With r2SCAN+rVV10, we obtain for Pb substituting for Si in MnFe2Si (Fm-3m) (1 in 8) (remark: doubtful: the run may have ended in a false, metastable or unconverged electronic or spin state) a density of electronic states g(E) within roughly 0.4 eV on either side of the Fermi level of 0.932 states/eV per atom, a spin polarization around the Fermi energy of -25.84 %, a net spin magnetisation per cell of 48.28 Bohr magnetons and a largest atomic spin magnetic moment of 2.666 Bohr magnetons. Calculations on a neutral Pd vacancy in HfPd4In3 (I4/mmm) (32-atom cell) with HSE06 hybrid DFT yield a density of electronic states g(E) within roughly 0.4 eV on either side of the Fermi level of 0.259 states/eV per atom. Calculations on the (010) surface plane of TaNbO₅ (P2₁/m) (thickness t = 9.6 Å) with DFT (PBEsol) yield an IP of 6.19 eV. Calculations on a neutral lithium self-interstitial in LiH₂SeI (Pmma) (40-atom supercell) with DFT (PBEsol) yield a net spin magnetisation per cell of 1 Bohr magnetons and a largest atomic spin magnetic moment of 0.063 Bohr magnetons. Calculations on the (100) surface of InGa4As2Sb3 (I-4m2) (4.3 Å film) with r2SCAN meta-GGA yield an IP of 4.81 eV. Calculations on La₃Y₂LuO₉ (P3m1) with DFT (PBEsol) yield a ΔH_f of -3.29 eV atom⁻¹. With SevenNet-0 (machine-learned potential), we obtain for Li3NbO4 (Pmn21) (remark: without LO-TO splitting) a highest phonon wavenumber at q = 0 (without LO–TO splitting) of 779 cm^-1. With r2SCAN meta-GGA, we obtain for a lead dopant on a boron site in Cu₂AlBSe₄ (I-4) (1-in-4 replacement) a cell parameter a of 5.492 Å, a c-axis lattice parameter of 10.82 Å, a mean distance between the dopant and its 4 nearest neighbours of 2.724 Å and a change in cell volume per atom of 6.200 %.